Calculations on Sb$_{2}$AgTe$_{4}$ (space group P3m1) with HSE (remark: doubtful: it includes the strain energy of another functional's geometry) yield a formation energy of 0.06 eV/atom.
With GGA-PBEsol, we obtain for MgCuSTe (space group P4/mmm) (under an applied pressure of 3 GPa) a refractive index at 589 nm of 1.794, an extinction coefficient at 589 nm of 0.778, a refractive index at 193 nm of 2.077 and an extinction coefficient at 193 nm of 2.074.
With BEEF-vdW, we obtain for NbGe (space group Immm) (under uniaxial strain of +1.5% in the [100] direction, other dimensions fixed) a density of states within about 0.2 eV of the Fermi level of 0.302 states/eV per atom and a mean Fermi velocity of 3.277 10⁵ m/s.
Calculations on V$_{2}$Se (space group P4/nmm) (ε_[001] = +2.4%, uniaxial) with r²SCAN+D3(BJ) yield a density of states within about 0.2 eV of the Fermi level of 0.783 states/eV per atom, an energy relative to the unstrained cell of 2.196 meV/atom and a uniaxial stress, positive in tension of 1.634 GPa.